| formula | space group | system | theory | remark | result |
|---|---|---|---|---|---|
| rhombohedral In3Ga2N4As | R3m | - | DFT-HSE06 | - | N(E) within ~0.2 eV of EF 0.053 states/eV per atom |
| orthorhombic Y2Co2Ga | Immm | - | DFT-r2SCAN | - | N(E) within ~0.2 eV of EF 0.820 states/eV per atom |
| cubic Y2CuIn | Fm-3m | - | WC | - | N(E) within ~0.2 eV of EF 0.844 states/eV per atom; average vF 2.283 10⁵ m/s |
| cubic HgAt | F-43m | using the AgAt cell parameters | TASK | - | N(E) within ~0.2 eV of EF 0.540 states/eV per atom; average vF 5.313 10⁵ m/s |
| tetragonal ZnY2ScN | P4/mmm | - | DFT-PBEsol | - | N(E) within ~0.2 eV of EF 0.763 states/eV per atom; Hill-averaged shear modulus GH 64.01 GPa; VRH-averaged elastic modulus E 156.7 GPa; elastic tensor component C11 189.9 GPa; elastic tensor component C12 23.08 GPa; elastic tensor component C13 60.31 GPa |
| tetragonal Cr3FeAl4 | P4/mmm | - | AM05 | not the ground state | N(E) within ~0.2 eV of EF 0.816 states/eV per atom; spin polarization ratio near the Fermi energy -31.97 %; largest on-site spin moment 2.439 Bohr magnetons |
| MAX-phase V2CGe | - | - | rSCAN | - | N(E) within ~0.2 eV of EF 0.608 states/eV per atom |
| rhombohedral InB3As4 | R3m | P = 10 GPa | r²SCAN+rVV10 | - | N(E) within ~0.2 eV of EF 0.177 states/eV per atom |
| orthorhombic TiGaSi | Cmcm | P = 9 GPa | DFT-PBEsol | - | N(E) within ~0.2 eV of EF 0.475 states/eV per atom |
| MoNi3Al2 | P4/mmm | - | BEEF-vdW | - | N(E) within ~0.2 eV of EF 0.698 states/eV per atom; Hill-averaged shear modulus GH 79.48 GPa; VRH-averaged elastic modulus E 207.6 GPa; elastic tensor component C11 256.8 GPa; elastic tensor component C12 128.9 GPa; elastic tensor component C13 155.6 GPa |
| orthorhombic Ti2AgAl3 | Cmmm | (010) plane strained biaxially by +1.5% | DFT-HSE06 | - | N(E) within ~0.2 eV of EF 0.291 states/eV per atom; E(ε) − E(0) 4.531 meV/atom; average in-plane stress (tensile positive) 2.945 GPa |
| rhombohedral Ge2Te3 | R-3m | - | DFT-HSE06 | - | N(E) within ~0.2 eV of EF 0.459 states/eV per atom |
| trigonal Hf2ZrCN2 | P3m1 | - | r²SCAN+SOC | - | N(E) within ~0.2 eV of EF 0.260 states/eV per atom |
| monoclinic Cu5In | C2/m | - | rev-vdW-DF2 | - | N(E) within ~0.2 eV of EF 0.312 states/eV per atom |
| orthorhombic La3NAs2 | Immm | - | DFT (LDA) | - | N(E) within ~0.2 eV of EF 0.177 states/eV per atom |
| YPd2Ge2 | I4/mmm | - | vdW-DF-C09 | - | N(E) within ~0.2 eV of EF 0.513 states/eV per atom |